DFT-LDA run on Pt2UGe2 in P4/nmm finished: total magnetic moment per atom = 0.41 μB/atom